Calculated properties

With r2SCAN meta-GGA, we obtain for SnTl₅Ca₆ (No. 65) a ρλ along the worst axis of 21.4 ×10⁻¹⁶ Ω m².
With r2SCAN meta-GGA, we obtain for RuTi₆As₂ (No. 189) an E_form of -0.7 eV/atom.
Calculations on TiMo (Amm2) with r2SCAN meta-GGA yield a C_abs/V of a small sphere in water (400–700 nm) of 12 μm²/μm³ and a C_abs/V of a small sphere in water (700–1350 nm) of 3.8 μm²/μm³.
With r2SCAN meta-GGA, we obtain for Ag₂YGeSe₄ (No. 8) a ρλ along the worst axis of 64.1 ×10⁻¹⁶ Ω m².
Calculations on Au₂CaGe (No. 63) with r2SCAN meta-GGA yield a reflectance (λ = 450 nm) of 55 %, a reflectance (λ = 550 nm) of 49 %, a reflectance (λ = 633 nm) of 43 % and a reflectance (λ = 650 nm) of 43 %.
Calculations on Ni₅MnSi (No. 123) with r2SCAN meta-GGA yield a plasma energy ħω_p of 4.52 eV, a root-mean-square Fermi velocity of 3.34 ×10⁵ m/s, an electrical resistivity times electron MFP of 10.1 ×10⁻¹⁶ Ω m², a lowest free-carrier plasma energy of 4.42 eV, a ħω_p (max) of 4.56 eV and a ρλ along the most favorable axis of 10.0 ×10⁻¹⁶ Ω m².
Calculations on Mo₄Nb₃Ta₄ (No. 12) with r2SCAN meta-GGA yield a C_abs/V of a small sphere in water (400–700 nm) of 12 μm²/μm³ and a C_abs/V of a small sphere in water (700–1350 nm) of 4.1 μm²/μm³.
With r2SCAN meta-GGA, we obtain for Sn₄Ti₆Hf (No. 166) a density of states at the Fermi energy of 0.60 per eV per atom.
Calculations on InGdCl₆ (No. 5) with r2SCAN+rVV10 yield an effective electron mass at 18° to the a* axis of 34 mₑ.
Calculations on AlGaZrMg (No. 47) with r2SCAN meta-GGA yield a Zr 4d orbital occupancy per atom of 3.6, a zirconium 4d band centre (filled states only, Fermi level at zero) of -2.15 eV, a Ga 4s orbital occupancy per atom of 1.2, a gallium 4s band centre (filled states only, Fermi level at zero) of -6.94 eV, a Ga 4p orbital occupancy per atom of 2.5 and a gallium 4p band centre (filled states only, Fermi level at zero) of -3.15 eV.
Calculations on AlZn₂LaSi (No. 44) with r2SCAN meta-GGA yield a minimum zinc–silicon bond distance d_min of 2.43 Å, a minimum zinc–aluminum bond distance d_min of 2.53 Å, a NN Zn–Zn separation of 2.53 Å and a minimum lanthanum–silicon bond distance d_min of 3.20 Å.
With r2SCAN+rVV10, we obtain for PuAgFrSe₃ (No. 63) a zz component of the Fr electric-field-gradient tensor in its principal axis system of 15.7 ×10²¹ V/m², a quadrupole asymmetry parameter for francium of 0.20, a zz component of the Ag electric-field-gradient tensor in its principal axis system of -3.24 ×10²¹ V/m² and a quadrupole asymmetry parameter for silver of 0.31.
Calculations on AlGa₃La₂ (No. 69) with r2SCAN meta-GGA yield a real permittivity ε′ at 633 nm of 3.8 and an imaginary relative permittivity (2nk) at 633 nm of 15.
Calculations on NiTeO4 (Imma) with r2SCAN+U yield a TN of 28 K, a magnetic ordering temperature in the mean-field approximation of 40 K, a Curie–Weiss temperature of -1.9 K, a width of the magnon spectrum of 16 meV, a max. magnon speed of 3.5 km s⁻¹ and a velocity of the slowest spin waves of 2.4 km s⁻¹.
With r2SCAN meta-GGA, we obtain for Chevrel-phase Mo₃S₄ a second-order elastic constant C15 of -3.6 GPa.
With r2SCAN meta-GGA, we obtain for Co₁₀CrTi₄Ge₅ (No. 166) a density of states at the Fermi energy of 0.25 per eV per atom.